MgBeSn₂P₄ in I4̄, V_Mg, Δμ at the growth limit of lowest defect ΔH_f
functional: r²SCAN with HSE06 band edges
remark: further charges may be stable
midgap formation energy: 2.29 eV

ScPSe3S in P-1, interstitial S, in the growth that favours it most
functional: r²SCAN+rVV10 with HSE06 band edges
remark: further charges may be stable
midgap formation energy: 1.19 eV

Bi₄O₄Se₃ in Amm2, V_O, 2a (0, 0, 0.58), allowed μ_i giving the lowest defect ΔH_f
functional: r²SCAN with HSE06 band edges
remark: further charges may be stable; By its imaginary polar vibration the perfect crystal would distort at 0 K, and these numbers are for the undistorted form
midgap formation energy: 1.84 eV

Zn₄Se₃S in R3m, Li_Zn, 3a (0, 0, 0.74), allowed μ_i giving the lowest defect ΔH_f
functional: r²SCAN with HSE06 band edges
midgap formation energy: -0.27 eV